Computed values

crystal  space group  system  experiment  theory  remark  result
LaNiZn  P-62m  (10-10) surface plane, film thickness 12.6 Å  -  LDA  doubtful: it includes the strain energy of another functional's geometry  surface energy 1.39 J/m²
HfZr3CN3  Amm2  N_C^{0} defect, 32-atom cell, chemical potentials of the pure elements  -  PBE  doubtful: it includes the strain energy of another functional's geometry  formation energy -1.59 eV
HfCoNiSi2  I-4m2  Ga_Co defect, on 1 of 5 sublattice sites  -  PBEsol  -  lattice constant a 3.695 Å; lattice constant c 9.753 Å; mean distance from the doped site to its 4 nearest neighbours 2.399 Å; change in volume per atom 1.778 %
W2SSe3  P3m1  vanadium substituting for W (next to 3 S and 3 Se), on 1 of 8 sublattice sites  -  PET-OMat-S (machine-learned potential)  doubtful: it includes the strain energy of another functional's geometry  substitution energy -0.50 eV
2H-WSe2  -  H_i^{0} defect, +0.8% biaxial strain in the (0001) plane, 24-atom supercell  WSe2 (P63/mmc): band gap = 1.2 eV (n-type)  HSE06  -  calculated widest gap near the Fermi level 0.665 eV; calculated gap between filled and empty levels 0.000 eV
Ir2PtNiSi4  Pm  Al_Si defect (site 2 of 4), on 1 of 16 sublattice sites  -  vdW-DF2  doubtful: it includes the strain energy of another functional's geometry  substitution energy -0.77 eV
HfZrO4  P-421m  (001) surface plane, film thickness 6.4 Å  -  PBEsol  -  surface energy 1.56 J/m²
Ga4SnSiO10  Amm2  Va_O^{0} defect (site 4 of 6), supercell size: 48 atoms  -  PBEsol  -  mean outward shift of the defect site's first shell of neighbours -0.043 Å; largest shift of a host atom 0.643 Å